With r2SCAN molecular dynamics, we obtain for the recoil ejection of H from the surface of slab of Si$_{0.5}$Ge$_{0.5}$(100)-(2×1) with each dimer atom capped by a single H and HF subsequently added at an areal density of 3.3 nm⁻² (outward normal impulse on the hydrogen atom, bound to 1 surface germanium atom and recessed 1.79 Å from the highest atom, 1.22 nm² simulation cell at 0 K) (remark: not checked against measurements; from the kinematics of one elastic head-on hit from behind, so not a sputtering threshold) a kinematic minimum of the He ion energy for producing the threshold recoil of 5.08 eV, a kinematic minimum of the Ne ion energy for producing the threshold recoil of 18.0 eV, a kinematic minimum of the Ar ion energy for producing the threshold recoil of 34.0 eV, a kinematic minimum of the Kr ion energy for producing the threshold recoil of 69.6 eV, a kinematic minimum of the Xe ion energy for producing the threshold recoil of 108 eV and a knock-on threshold (incident electron energy) of 1.50 keV.
Calculations on the recoil ejection of F from the surface of initially bare Al(111), then modified (added F: 3.6 per nm²) (kick along the outward normal to the F atom, which has 1 F-Al bond to the surface and is outermost, 0.83 nm² cell at 0 K) with r2SCAN molecular dynamics (remark: this method missed its lab check on differences between elements' cohesive energies; the fragment may still share charge with the slab where its flight was stopped; from the kinematics of one elastic head-on hit from behind, so not a sputtering threshold) yield a kinematic minimum of the He ion energy for producing the threshold recoil of 13.4 eV, a kinematic minimum of the Ne ion energy for producing the threshold recoil of 7.72 eV, a kinematic minimum of the Ar ion energy for producing the threshold recoil of 8.83 eV, a kinematic minimum of the Kr ion energy for producing the threshold recoil of 12.8 eV, a kinematic minimum of the Xe ion energy for producing the threshold recoil of 17.5 eV and a knock-on threshold (incident electron energy) of 62.9 keV.